Me2HSiOMe at 200 °C was studied in B3LYP-D3(BJ) saddle energies with OrbMol vibrations in transition-state theory and a hole-coating simulation, where its log10 of the saturation exposure for the hole, in Pa·s equals 11.3 and its log₁₀ of the coated fraction of the slower-reacting surface equals -3.10.

Within r2SCAN+rVV10, cubic AuLuSn (#216) is found to have a ΔH_f of -0.89 eV/atom.

Within HSE06, NaMgIrH6 (F-43m) is found to have a theoretical smallest valence-to-conduction band separation at the same k-point of 5.15 eV.

Within TASK, tetragonal NOPa (#129) is found to have a theoretical energy band gap of 1.65 eV.

Within r2SCAN, the (111) surface of ScHfOs2 (Fm-3m) is found to have a surface energy per unit area of 2.83 J/m2.

CrB-type scandium monosilicide was studied in r2SCAN, where its surface energy for the energetically favored orientation and termination equals 1.21 J/m2 and its WF of the most easily formed facet in its most stable termination equals 2.57 eV.

Within r2SCAN+rVV10, monoclinic IIrY (#12) is found to have an average volume per atom of 28.2 Å3/atom.

Within r2SCAN+rVV10, tetragonal Sb3SnTh (#129) is found to have a magnetic moment per atom of 0.00 μ_B/atom.